[MGGAC] Os2PuGe2 (space group No. 139): density of states N(E) averaged over approximately EF ± 0.2 eV = 0.649 states/eV per atom, spin polarisation near the Fermi level = 1.29 %, maximum spin magnetic moment on a single atom = 4.976 μ_B
[MACE-MPA-0+D3(BJ) (machine-learned potential)] Al2Ga2BAs5 (space group No. 8), Cm configuration, 53% heteroatomic pairs: energy per atom referenced to the Cm-ordered phase with 58% unlike pairs = -0.028 meV per atom
[HSE06] CuZn7O8 (space group No. 123), +2% biaxial strain parallel to (110): maximum spin magnetic moment on a single atom = 0.789 μ_B
[r²SCAN+D3(BJ)] Sn2CdO3 (space group Pmn21), on the lattice of Sn2MgO3: directionally averaged hole effective mass (harmonic mean) = 0.369 m0
[PET-OMat-S (machine-learned potential)] MoSi2 (moly disilicide) (space group No. 63): E_form = -0.27 eV/atom [experiment: MoSi2 (I4/mmm): formation enthalpy = -0.4557 eV/atom (298 K)]
[PBEsol] Al5Ni4Co (space group No. 156), -3.6% biaxial strain parallel to (0001): volume = 11.9 Å3/atom
[SevenNet-0 (machine-learned potential)] In4ZnP4Se (space group No. 160): E_form = -0.31 eV/atom
[PBEsol] Ni2FeB (space group No. 62), +0.5% biaxial strain parallel to (001): lattice parameter a = 5.255 angstrom, b lattice parameter = 6.605 angstrom, unit-cell edge length c = 4.303 angstrom, mass density = 8.184 g/cc, mean nearest-neighbour (NN) spacing = 2.026 angstrom, minimum first-shell distance around Ni = 2.014 angstrom